Compound	System	Theory	Ge–S_LG distance (LG: leaving group) [Å]	new Ge–F bond length [Å]	Angle of the new bond relative to the bond to the leaving group [degrees]
second intermediate in the aqueous cleavage of the Ge-S bond of Ge(OH)3-SGeH3 (a cluster model of sulfur-passivated germanium) by HF	3 further explicit waters, etchant at 1 mol/L, associative path; at this point: adduct	B3LYP-D4/C-PCM	2.826	1.822	175